Simulation summary

Compound  Symmetry  System  Functional  Remark  Result
the reaction Al(Me-amd)Cl2* → AlCl2* + Me-amd* on Al/Ni-terminated NiAl(110)  -  Me-amd: N,N'-dimethylacetamidinate  rev-vdW-DF2  -  r(Al···N) of the scissile bond in the transition structure 2.85 Å; rigid-slab imaginary frequency at the first-order saddle point, given as a positive number 21 1/cm; net Bader charge of the adsorbate at the transition state -0.46 e; zero-point energy correction to the forward activation energy -0.01 eV
zincblende AlSb  -  carbon incorporated on the antimony sublattice  DD-RSH-CAM + a hydrogenic model with r²SCAN's band mass  spin-orbit coupling matters here, and is left out; this method missed its lab check  (0/-1) charge transition level above the VBM 0.06 eV; (0/-1) charge transition level below the CBM 1.74 eV
the reaction AlH2(Cp)* → AlH2* + (Cp)* on Al-terminated Al3Ta(110)  -  -  r²SCAN+rVV10//rev-vdW-DF2  this method puts whole depositions too far uphill  energy of reaction with all species adsorbed separately 0.83 eV
gas-phase dissociative electron attachment e⁻ + Co(C2Me2)(CO)(NO) → Co(C2Me2)(CO) + NO⁻  -  C2Me2: 2-butyne  B2GP-PLYP-D3(BJ)//ωB97X-D3(BJ)  not checked against measurements; spin-contaminated; an electronic state is unsure  thermochemical threshold Eth(0 K) 2.29 eV
rutile TiO2  P42/mnm  Fe on Ti's site, charge 0, spin 2, about D2h symmetry, nucleus: Ti with 6 O at 1.93 to 1.99 Å, 2.9 Å from the atom with the most spin, mean of 2 alike  DD-PBE0 on HSE06 geometries  not checked against measurements  ⁴⁷Ti quadrupolar coupling constant -21.9 MHz
amorphous 1:3:6 indium-gallium-zinc oxide  -  Ga atom (bonded to 4 O; to 5 O without the defect; 2.24 Å from the defect) at an O vacancy holding one H (charge -1; as H on metal; the missing O was bonded to 2 Ga and 2 Zn; nearest metals Ga at 1.8 Å, Ga at 2.2 Å, Zn at 2.4 Å, Zn at 2.6 Å and Zn at 2.9 Å)  r2SCAN  not checked against measurements; a learned potential made the glass; metals trap two of the electrons, and in HSE06 such forms are almost never as stable as charge +1; without the cell's charged background, about 0.2 eV higher per unit of positive charge; with the core hole its sign may differ  initial-state gallium 1s core-electron binding energy minus its mean value in the film without defects 0.25 eV; Ga 1s BE shift (initial state only, same atom, defective minus pristine) 0.15 eV
Ti-doped tetragonal ZrO2 (P42/nmc) with 6.25% of the cation sites substituted  -  coherent with the (111) plane of the polar phase at -1% biaxial strain, in its own most stable orientation, one SQS supercell (Zr30Ti2O64)  r2SCAN  the same calculation in r2SCAN+rVV10 missed its lab check  ΔE vs. polar Pca21 film 13.7 meV per formula unit
a single Co adatom on monolayer 1T-HfS2  -  -  r²SCAN+rVV10  -  d_min(adatom–S) at the lowest-energy adsorption site 2.17 Å; vertical distance above the outermost atom of the clean surface, at the minimum-energy site 0.42 Å; net atomic charge from Bader analysis at the most stable site 0.39 e; unsigned Hirshfeld spin moment of the adatom in its ground-state adsorption site 1.28 μB
surface reaction SiHI* → SiI* + H* on the Ni-terminated δ-Ni2Si(100) surface (axes b < a < c)  -  -  RPBE//rev-vdW-DF2  -  forward activation barrier from the adsorbed reactant 0.26 eV
reaction MoBr4* + SiCl3* → MoBr3* + SiBrCl3* on the Si-terminated Mo3Si(110) surface  -  -  optB88-vdW//rev-vdW-DF2  the same calculation in rev-vdW-DF2 missed its lab check  activation barrier with respect to the separately adsorbed reactants 0.90 eV
monoclinic ZrO2  P21/c  Al on Zr's site, net spin 1 μB at charge 0 and 0 μB at charge -1  HISS  the same atoms are lower as another defect  mass-weighted displacement ΔQ between charge states 0 and -1 2.95 amu^½ Å; largest shift in atomic position between the relaxed 0 and -1 charge states 0.29 Å
KNbO3 crystallized in a perovskite lattice  -  (001) film at +3% biaxial strain, space group Amm2  PBEsol  not checked against measurements  computed electronic band gap 2.30 eV